First-principles data

| Compound | Symmetry | Theory | Result |
|---|---|---|---|
| ZrNb3 | Immm | r2SCAN | density ρ 8.02 g cm⁻³; energy above the convex hull of competing phases 72 meV atom⁻¹; cohesive energy (E_coh) 6.18 eV per atom; D(E_F) 1.52 per eV per atom |
| copper nickel vanadium oxide (CuNiV4O12) | P-1 | r2SCAN+U | density ρ 4.30 g cm⁻³; energy above the convex hull of competing phases 10 meV atom⁻¹ |
| RhPdSn intermetallic | Pnma | r2SCAN | density ρ 11.19 g cm⁻³; energy above the convex hull of competing phases -6 meV atom⁻¹; cohesive energy (E_coh) 4.73 eV per atom; D(E_F) 0.58 per eV per atom |
| Cu2 Ge1 S2 Se1 | Imm2 | r2SCAN | density ρ 4.91 g cm⁻³; energy above the convex hull of competing phases 2 meV atom⁻¹; cohesive energy (E_coh) 3.73 eV per atom; D(E_F) 0.01 per eV per atom |
| bismuth scandium selenide (BiSc6Se5) | C2/m | r2SCAN | density ρ 5.63 g cm⁻³; energy above the convex hull of competing phases 54 meV atom⁻¹; cohesive energy (E_coh) 4.87 eV per atom; D(E_F) 0.54 per eV per atom |
| H4 S5 Sr3 | P-3m1 | r2SCAN+rVV10 | density ρ 2.61 g cm⁻³; energy above the convex hull of competing phases 57 meV atom⁻¹; cohesive energy (E_coh) 3.82 eV per atom |
| GaSiTe | R-3m | r2SCAN | density ρ 4.53 g cm⁻³; energy above the convex hull of competing phases 28 meV atom⁻¹; cohesive energy (E_coh) 3.53 eV per atom |
| LaNi4Rh intermetallic | Cmmm | r2SCAN | density ρ 8.99 g cm⁻³; energy above the convex hull of competing phases 6 meV atom⁻¹; cohesive energy (E_coh) 4.94 eV per atom; D(E_F) 0.76 per eV per atom |
| barium calcium molybdenum oxide (Ba2CaMoO6) | Fm-3m | r2SCAN | density ρ 5.70 g cm⁻³; energy above the convex hull of competing phases -46 meV atom⁻¹; cohesive energy (E_coh) 5.83 eV per atom |
| AsF5 | P63/mmc | r2SCAN+D4 | density ρ 3.32 g cm⁻³; energy above the convex hull of competing phases -335 meV atom⁻¹ |
| Ta3V2B6 | Cmmm | r2SCAN | density ρ 10.84 g cm⁻³; energy above the convex hull of competing phases 16 meV atom⁻¹; cohesive energy (E_coh) 7.25 eV per atom; D(E_F) 0.28 per eV per atom |
| Cd1 Ga1 Sb1 Te1 | R3m | r2SCAN | density ρ 5.62 g cm⁻³; energy above the convex hull of competing phases 44 meV atom⁻¹; cohesive energy (E_coh) 2.54 eV per atom |